Calculated properties

crystal, symmetry, case, theory, result
monoclinic Cs₂PtSTe₂, "P2₁/m, monoclinic", -, r2SCAN+rVV10, ΔEf -0.93 eV atom⁻¹
cubic Ga₃AlN₄ (gallium aluminum nitride), "P4̄3m, cubic", -, r2SCAN, ΔEf -0.89 eV atom⁻¹
monoclinic Ni₅Ge₃ (nickel germanide), "C2/c, monoclinic", -, r2SCAN, shear modulus μ 65 GPa; Young's modulus E 174 GPa
monoclinic Sb₄Se₅Te, "C2/m, monoclinic", elements: metals, r2SCAN+rVV10, minimum anti-site pair energy 1.33 eV
Ta2In2C, P63/mmc, -, r2SCAN, magnetic moment per atom 0.00 μB per atom
hexagonal As₂Ge₂Te₅, "P6₃mc, hexagonal", -, rev-vdW-DF2, ΔEf -0.04 eV atom⁻¹
Sc7Ge3S4, I4/mmm, (001) surface, r2SCAN, adsorption energy of intact H₂ (r²SCAN) -0.10 eV
monoclinic TaW₃TcO₁₅ (tantalum tungsten technetium oxide), "P2₁, monoclinic", -, r2SCAN, volumetric mass density 6.19 g/cm3; formation energy with respect to competing phases 22 meV atom⁻¹; cohesive energy 6.26 eV atom⁻¹